Simulation summary

Within transition-state theory on r2SCAN+rVV10, the reaction C (second layer) + Si (top layer) → C (top layer) + Si (second layer) (direct exchange between the top two layers; the two bonded atoms swap places directly, with no adatom or vacancy to help) on H-covered Si(001)-2×1, strained by +3.0% in its plane (2.51 nm² cell) (remark: not checked against measurements; a spin crossing wasn't calculated; a structure isn't fully relaxed; its electronic state is in doubt) is found to have a log10 of the rate coefficient for crossing the barrier, in s⁻¹, at 400 °C of -5.6, a log10 of the rate coefficient for crossing the barrier, in s⁻¹, at 600 °C of -1.2, a log10 of the rate coefficient for crossing the barrier, in s⁻¹, at 800 °C of 1.5 and a log10 of the rate coefficient for crossing the barrier, in s⁻¹, at 1000 °C of 3.4.
The etch step *ReCl3 + *Cl → ReCl4(g) (the Re is an adatom, and takes Cl from the terrace) on Re(0001) with 5.7×10¹⁴ cm⁻² Cl adsorbed on the terrace (1.05 nm² supercell) was studied in transition-state theory on r2SCAN+rVV10 (remark: not checked against measurements; the products lie above the transition state), where its log10 of the rate coefficient for barrier crossing in s⁻¹ at 25 °C equals 9.4, its log10 of the rate coefficient for barrier crossing in s⁻¹ at 250 °C equals 10.8 and its log10 of the rate coefficient for barrier crossing in s⁻¹ at 600 °C equals 11.5.